Calculated properties

When CsCl-type IRb in Pm-3m, cubic is calculated with r2SCAN, the ρ_calc is 4.05 g/cm3, the energy above the convex hull of competing phases is 27 meV per atom and the cohesive energy per atom is 2.70 eV atom⁻¹. When IRb (Fm-3m) is measured, the density is 3.585 g/cm³ (single crystal, 220 K) and the cohesive energy is 2.68 eV per atom.
We ran r2SCAN+D4 on Cl3GeH in Pnma, orthorhombic and found that its formation energy per atom is -0.86 eV atom⁻¹.